Computed values

LAK with a full core hole on r2SCAN geometries predicts that an O atom (neighbours Ga at 1.84 Å (which has 4 O), Ga at 1.84 Å (4 O), In at 2.16 Å (6 O); 3.86 Å from the defect) at an O vacancy (charge 0; the missing O was bonded to 1 In and 2 Ga; nearest metals Ga at 1.4 Å, In at 1.9 Å, Ga at 2.2 Å, In at 3.6 Å and Ga at 3.7 Å) in a-InGaO (In:Ga = 1:1) (broadening of 1 eV, energy axis shifted so the ZnO peak matches experiment) (remark: not checked against measurements; a learned potential made the glass) has a σ_peak (O K-edge absorption, 1st of 4 peaks) of 1.10 Mb, a σ_peak (O K-edge, 2nd of 4 peaks) of 0.85 Mb, a maximum cross-section of the 3rd of 4 peaks in the O K-edge absorption spectrum of 0.68 Mb and an O K-edge absorption cross section at the 4th of 4 peaks of 0.50 Mb.
r2SCAN with a full core hole predicts that an O atom (neighbours Ga at 1.83 Å (which has 4 O), In at 2.07 Å (6 O), In at 2.19 Å (5 O)) in amorphous In-Ga-Zn oxide (In:Ga:Zn = 2:3:1) (defect-free, quenched sample 6, 1 eV broadening, energy scale calibrated to ZnO's measured peak) (remark: not checked against measurements; a learned potential made the glass) has a σ_peak (O K-edge absorption, 1st of 5 peaks) of 1.05 Mb, a σ_peak (O K-edge, 2nd of 5 peaks) of 0.97 Mb, a maximum cross-section of the 3rd of 5 peaks in the O K-edge absorption spectrum of 0.73 Mb, an O K-edge absorption cross section at the 4th of 5 peaks of 0.54 Mb and an O K-edge absorption cross section at the 5th of 5 peaks of 0.50 Mb.